First-principles data

r2SCAN on HSE06 geometries predicts that a complex of substitutional Ga on the Mg site and substitutional Na on the Mg site in magnesia (charge -1, spin 1/2, about C2v symmetry, nucleus: Mg with 6 O at 2.07 to 2.14 Å, 4.15 Å from the atom with the most spin, mean of 2 alike) (remark: this charge is never the stable one; the isotropic part lacks core polarization) has a ²⁵Mg isotropic hyperfine coupling constant of -6.93 MHz and an axial component b of the ²⁵Mg hyperfine tensor (A$_{∥}$ = A$_{iso}$ + 2b) of -0.32 MHz.